## SrMgZn$_{2}$F$_{8}$ (No. 65), (010) surface plane, 7.0 Å thick
HSEsol results
theoretical smallest direct gap: 6.907 eV

## rock-salt indium monoselenide (No. 225), Na$_\text{In}$, 1 out of 16
PBEsol results
substitution energy: -1.4 eV

## alpha-strontium cyanamide (No. 62), As$_\text{N}$ (site 1 of 2), 1 out of 16
PBEsol results
theoretical widest gap near the Fermi level: 2.791 eV
theoretical gap between filled and empty levels: 2.791 eV

## Sc2Zn (I4/mmm), (100) surface, 9.8 Å film
TM results
work function: 3.4 eV

## Fe$_{4}$Ir, (110) film, slab thickness ca. 9 Å, Miller indices {310} referred to the underlying cubic lattice
PBEsol+DMFT results
largest lasting moment of a d shell in the paramagnet: 2.723 μB
largest instantaneous moment of a d shell: 2.889 μB

## Nb$_{5}$Al (No. 65), (010) surface plane, 6.8 Å thick
HSE06 results
remark: doubtful: it includes the strain energy of another functional's geometry
surface energy: 2.7 J/m²

## Li2UBr6 (C2/m)
HISS results
net magnetic moment: 0.2 μB per atom

## Ba2PbB6O12 (R-3), neutral B vacancy, 42-atom cell
HSE06 results
theoretical widest gap near the Fermi level: 2.114 eV
theoretical gap between filled and empty levels: 2.114 eV
net spin moment of the cell: 1 μB
largest spin moment on one atom: 0.560 μB

## MgAg8Sn2 (C2/m), (110) surface, 11.8 Å film
BEEF-vdW results
remark: doubtful: it includes the strain energy of another functional's geometry
surface energy: 0.8 J/m²

## Pb$_{7}$SnS$_{8}$ (No. 123), S$_\text{Pb}$[0] (site 4 of 4), supercell of 32 atoms
r2SCAN results
remark: doubtful: the moment doesn't fit the electron count, so bands are partly filled on this k-mesh
net spin moment of the cell: 2.516 μB
largest spin moment on one atom: 1.507 μB

## ordered Sn$_{0.1875}$Ge$_{0.6875}$Si$_{0.125}$ (No. 156)
r2SCAN results
theoretical gap between filled and empty levels: 0.000 eV

## In$_{2}$BiSbS$_{4}$ (No. 10)
AM05 results
remark: doubtful: it includes the strain energy of another functional's geometry
energy of mixing from InBiS2 and InSbS2 in the R-3m structure: -1.014 meV/atom

## TiAu$_{2}$Sn (No. 123), Ti$_\text{Au}$[0], supercell of 32 atoms
r2SCAN+D3(BJ)+SOC results
density of states within about 0.4 eV of the Fermi level: 0.661 states/eV per atom

## La9In3N2 (P-3m1), O substituting for N, 1 in 4
r2SCAN+D4 results
density of states within about 0.4 eV of the Fermi level: 0.817 states/eV per atom

## IrRh$_{2}$Ni$_{2}$Al$_{5}$ (No. 160), Si$_\text{Al}$ (next to 1 Ir, 1 Ni and 6 Rh), 20% Si doping
BLYP results
density of states within about 0.4 eV of the Fermi level: 0.352 states/eV per atom

## CrAl$_{4}$ (No. 87), (100) surface plane, 9.7 Å thick
r2SCAN+SOC results
remark: doubtful
density of states within about 0.2 eV of the Fermi level: 0.470 states/eV per atom
largest spin moment on one atom: 3.201 μB
largest orbital moment on one atom, in size: 0.010 μB

## CoAsS (cobalt sulfarsenide) (No. 31), Se$_\text{S}$, 1 out of 8
HISS results
density of states within about 0.4 eV of the Fermi level: 0.002 states/eV per atom

## RuCo$_{3}$Ge$_{3}$Si (No. 146), Ru$_\text{Ge}$[0], 32-atom supercell, referenced to the pure elements
SevenNet-0 (machine-learned potential) results
formation energy: 0.9 eV

## Ti$_{4}$MoCu$_{3}$ (No. 123), Nb$_\text{Mo}$, 1 out of 4
PBEsol results
density of states within about 0.4 eV of the Fermi level: 1.107 states/eV per atom
spin polarisation near the Fermi level: 3.27 %
net spin moment of the cell: 6.924 μB
largest spin moment on one atom: 0.566 μB

## LaPdNiSb2 (P4/nmm), (100) surface, 4.6 Å film
BEEF-vdW results
work function: 4.3 eV

## YPd$_{2}$ZnGa$_{2}$ (No. 164), (11-20) surface plane, 8.5 Å thick
r2SCAN+SOC results
remark: doubtful
density of states within about 0.2 eV of the Fermi level: 0.446 states/eV per atom

## ordered Mg$_{0.5}$Hg$_{0.5}$Se (No. 33), (100) surface plane, 14.8 Å thick
r2SCAN results
theoretical smallest direct gap: 1.596 eV

## Rb2TiF5 (Immm), (100) surface, 10.0 Å film
PBEsol results
electron affinity: 1.5 eV

## Ba2SeTe (P4/mmm)
M06-SX results
theoretical widest gap near the Fermi level: 2.564 eV
theoretical gap between filled and empty levels: 2.564 eV

## TiVRuSi2 (Pmc21)
r2SCAN results
formation energy: -0.6 eV per atom

## Tl$_{2}$GeF$_{6}$ (thallium hexafluorogermanate) (No. 225), (110) surface plane, 12.0 Å thick
r2SCAN results
electron affinity: 2.8 eV

## GaAlNAs (No. 31), (110) surface plane, 12.6 Å thick
OFR2 results
electron affinity: 5.0 eV

## BiSb$_{2}$Au$_{3}$F$_{18}$ (No. 71)
PBEsol results
remark: doubtful: the cell and its end members may not have kept one structure
energy of mixing from SbAuF6 and BiAuF6 in the Fm-3m structure: -22.76 meV/atom

## Mg$_{13}$Ag$_{2}$ (No. 2), Li$_\text{Ag}$, 1 out of 6
mBEEF results
remark: doubtful: it includes the strain energy of another functional's geometry
substitution energy: 0.6 eV

## Pb$_{6}$STe$_{2}$Se$_{3}$ (No. 12)
MACE-MPA-0 (machine-learned potential) results
shear modulus (Hill average): 21.51 GPa
Young's modulus (Hill average): 55.13 GPa
highest zone-centre vibration of the computed cell: 196.9 cm⁻¹
energy of mixing from Pb6STe5 and Pb6SSe5 in the C2/m structure: 4.725 meV/atom
Poisson's ratio (Hill average): 0.282
longitudinal speed of sound in a polycrystal: 3.015 km/s

## Al$_{2}$C (No. 164)
r2SCAN results
density of states within about 0.4 eV of the Fermi level: 0.143 states/eV per atom

## FeSi-type TcSi, Zn$_\text{Si}$, 1 out of 16
r2SCAN+SOC results
density of states within about 0.4 eV of the Fermi level: 0.665 states/eV per atom